DFT results

Q: What does transition-state theory with Eckart tunneling on r2SCAN-D4//ωB97X-D3(BJ) give for the gas-phase protolysis Pt(MeCp)(CH3)(OH)2 + H2O → Pt(MeCp)(OH)3 + CH4 (remark: the same calculation in ωB97M-V missed its lab check on rates)?
A: The log10 k_HPL at 100 °C (k in cm³/molecule/s) is -37.6, the log10 k_HPL at 200 °C (k in cm³/molecule/s) is -32.7, the log10 k_HPL at 300 °C (k in cm³/molecule/s) is -29.5 and the log10 k_HPL at 400 °C (k in cm³/molecule/s) is -27.1.

Task: estimate the transition-state theory with Eckart tunneling on PW6B95-D3(BJ)//ωB97X-D3(BJ) result for the gas-phase proton-transfer reaction SnCl₃F + HF → SnCl₂F₂ + HCl (remark: the same calculation in ωB97M-V missed its lab check on rates).
Answer: log10 k_HPL at 100 °C (k in cm³/molecule/s) -21.4, log10 k_HPL at 200 °C (k in cm³/molecule/s) -19.6, log10 k_HPL at 300 °C (k in cm³/molecule/s) -18.5 and log10 k_HPL at 400 °C (k in cm³/molecule/s) -17.6

Task: estimate the transition-state theory with Eckart tunneling on r2SCAN-D4//ωB97X-D3(BJ) result for the gas-phase addition Mo((CH3)3CN)2Cl2 + HCl → Mo((CH3)3CNH)((CH3)3CN)Cl3 (remark: not checked against measurements; may be far slower at low pressure).
Answer: log10 k_HPL at 100 °C (k in cm³/molecule/s) -13.5, log10 k_HPL at 200 °C (k in cm³/molecule/s) -13.5, log10 k_HPL at 300 °C (k in cm³/molecule/s) -13.5 and log10 k_HPL at 400 °C (k in cm³/molecule/s) -13.4

Task: estimate the transition-state theory with Eckart tunneling on PW6B95-D3(BJ)//ωB97X-D3(BJ) result for the gas-phase addition Mo((CH3)3CN)2(N(CH3)2)2 + SiH4 → MoH(SiH3NC(CH3)3)((CH3)3CN)(N(CH3)2)2 (remark: not checked against measurements; part of the path wasn't followed, so the barrier may be higher; may be far slower at low pressure).
Answer: log10 k_HPL at 100 °C (k in cm³/molecule/s) -24.8, log10 k_HPL at 200 °C (k in cm³/molecule/s) -22.8, log10 k_HPL at 300 °C (k in cm³/molecule/s) -21.4 and log10 k_HPL at 400 °C (k in cm³/molecule/s) -20.4

Task: estimate the transition-state theory with Eckart tunneling on PW6B95-D3(BJ)//ωB97X-D3(BJ) result for the gas-phase insertion NbH3Cp2 + SiCl2 → NbH2(SiHCl2)Cp2 (remark: the same calculation in ωB97M-V missed its lab check on rates; overstated, as the saddle lies below the reactants; may be far slower at low pressure).
Answer: log10 k_HPL at 100 °C (k in cm³/molecule/s) -9.6, log10 k_HPL at 200 °C (k in cm³/molecule/s) -9.8, log10 k_HPL at 300 °C (k in cm³/molecule/s) -10.5 and log10 k_HPL at 400 °C (k in cm³/molecule/s) -11.2

Task: estimate the transition-state theory with Eckart tunneling on r2SCAN-D4//ωB97X-D3(BJ) result for the gas-phase silylation reaction Ta(CH₃O)₅ + SiH₄ → Ta(CH₃O)₄(SiH₃) + CH₃OH (remark: not checked against measurements).
Answer: log10 k_HPL at 100 °C (k in cm³/molecule/s) -30.2, log10 k_HPL at 200 °C (k in cm³/molecule/s) -26.6, log10 k_HPL at 300 °C (k in cm³/molecule/s) -24.3 and log10 k_HPL at 400 °C (k in cm³/molecule/s) -22.6

Task: estimate the transition-state theory with Eckart tunneling on PW6B95-D3(BJ)//ωB97X-D3(BJ) result for the gas-phase protolysis AlH(CH3)2 + H2O2 → AlH(CH3)(OOH) + CH4 (remark: the same calculation in ωB97M-V missed its lab check on rates; overstated, as the saddle lies below the reactants).
Answer: log10 k_HPL at 100 °C (k in cm³/molecule/s) -13.9, log10 k_HPL at 200 °C (k in cm³/molecule/s) -13.9, log10 k_HPL at 300 °C (k in cm³/molecule/s) -13.9 and log10 k_HPL at 400 °C (k in cm³/molecule/s) -13.9

Task: estimate the transition-state theory with Eckart tunneling on PW6B95-D3(BJ)//ωB97X-D3(BJ) result for the gas-phase ligand exchange WH2Cl3 + SiH4 → WH3Cl2 + SiH3Cl (remark: not checked against measurements; a structure keeps a stray imaginary mode; strong spin-orbit coupling is left out).
Answer: log10 k_HPL at 100 °C (k in cm³/molecule/s) -21.5, log10 k_HPL at 200 °C (k in cm³/molecule/s) -20.0, log10 k_HPL at 300 °C (k in cm³/molecule/s) -18.9 and log10 k_HPL at 400 °C (k in cm³/molecule/s) -18.2